Simulation summary

hcp Dy (P63/mmc) / LAK (remark: 4f moments left out) / magnetic moment 0.68 Bohr magnetons per atom; vs observed: saturation moment per atom 10.33 μB
Ni2NbAl (Fm-3m) / HSE06 / magnetic moment 0.00 Bohr magnetons per atom